First-principles data

At the r2SCAN level, the (01-15) surface of CrB2 (R-3m) shows a work function Φ of 4.69 eV. As measured, CrB2 (P6/mmm) has a work function of 3.2 eV (298 K).
According to r2SCAN, a (0001)-oriented surface of trigonal intermetallic NiAgSn2 (P-3m1) (no spin) has a work function Φ of 4.02 eV.
At the r2SCAN level, a (01-15)-oriented surface of rhombohedral intermetallic Y2Fe3Al (R-3m) shows a work function Φ of 3.32 eV.
According to r2SCAN, a (001)-oriented surface of triclinic Sr2FeIrO6 (strontium iron iridium oxide) (P-1) has a work function Φ of 3.39 eV.
At the r2SCAN level, a (201)-oriented surface of orthorhombic YNi4Si (yttrium nickel silicide) (Cmmm) (no spin) shows a work function Φ of 4.21 eV.
According to r2SCAN, the (30-31) surface of SrPd2Ag3 (P6/mmm) has a work function Φ of 3.72 eV.
At the r2SCAN level, a (10-1)-oriented surface of monoclinic ReGe2 (rhenium germanide) (C2/m) shows a work function Φ of 4.76 eV.
At the r2SCAN level, the (110) surface of FeTa2O6 (P42/mnm) shows a work function Φ of 4.70 eV.
According to PBEsol, a (101)-oriented surface of orthorhombic intermetallic Co5Al6 (Immm) (no spin) has a work function Φ of 4.30 eV.
At the r2SCAN level, a (310)-oriented surface of tetragonal intermetallic U2Ru2Sn (P4/mbm) shows a work function Φ of 3.76 eV.
According to r2SCAN, a (103)-oriented surface of orthorhombic intermetallic La2Pd3Cd (Pnma) has a work function Φ of 2.98 eV.
According to r2SCAN, the (10-13) surface of Zr2TiN (P63/mmc) has a work function Φ of 3.90 eV.